1. HI adsorbed on the Ir(111) surface with 1.9 preadsorbed Cp ligands per nm², 1.61 nm² cell: rev-vdW-DF2 (remark: the layer rearranges into a lower form than its reference) I-H bond length of the adsorbed species 1.67 Å